Neutral O_i in tetragonal Al4 Co1 Rh3 (space group P4/mmm, No. 123) (32 atoms/cell) was studied in r2SCAN, where its near-Fermi-level density of states (DOS, window half-width ≈ 0.4 eV) equals 0.228 states/eV per atom, its spin polarization P close to the Fermi level equals 16.64 %, its cell spin magnetic moment equals 1.887 μB and its largest local magnetic moment (spin contribution) equals 0.821 μB.

Within MS-B86bl, tetragonal La1 O4 Pd2 (space group I4_1/a, No. 88) is found to have a near-Fermi-level density of states (DOS, window half-width ≈ 0.4 eV) of 0.508 states/eV per atom.

Within PBEsol, CuCd2InSe4 (space group Cm) is found to have a calculated electronic gap between occupied and empty levels of 0.000 eV.

A (0001) slab of La2 P1 Pd6 (about 11 Å thick, orientation given in the ordered crystal's axes, with nickel in place of the outermost palladium) was studied in HSE06, where its calculated E_gap equals 0.00 eV.

Within r2SCAN+rVV10, a (11-20)-oriented surface of B8 BaO (t_film = 7.5 Å) is found to have an ionization energy of 1.88 eV. When BaO (Fm-3m) is measured, the ionisation energy is 5 eV (photoemission threshold).

A (100)-oriented surface of monoclinic Ir1 Si1 (space group P2_1/c, No. 14) (t_film = 8.4 Å) was studied in r2SCAN+rVV10 (remark: doubtful: it includes the strain energy of another functional's geometry), where its γ_surf equals 2.03 J/m2.

A (100)-oriented surface of monoclinic Al3 Ga2 Mg2 (space group C2/m, No. 12) (t_film = 14.2 Å) was studied in PBEsol, where its γ_surf equals 0.82 J/m2.

Within r2SCAN+D3(BJ)-ATM, Sc4GeO8 (space group C2/m) is found to have an enthalpy of formation of -3.32 eV atom⁻¹.

tetragonal Ni12 Re2 W1 (space group I4/m, No. 87) was studied in r2SCAN+rVV10, where its V/N equals 11.1 Å³ per atom.

The (11-20) surface of La2Pd2SiAs (space group P-6m2) (6.4 Å film) was studied in r2SCAN, where its γ_surf equals 1.31 J/m2.

A (110)-oriented surface of tetragonal Cu2 Ga1 Ti3 (space group P4/mmm, No. 123) (t_film = 5.9 Å) was studied in PBEsol, where its γ_surf equals 1.90 J/m2.

A (11-20)-oriented surface of trigonal Cu2 Hf1 P2 (space group P-3m1, No. 164) (t_film = 9.4 Å) was studied in vdW-DF2 (remark: doubtful), where its work function φ equals 4.54 eV.